Computed values

Compound	Symmetry	System	Method	Result
Pb6SSe3Te2	Pm	+1.5% uniaxial strain along [001]	PBEsol	longest Se bond length in the first coordination shell 3.098 Å; average transverse strain -0.520 %
MgC2	I4/mmm	-	PBEsol	static relative permittivity 19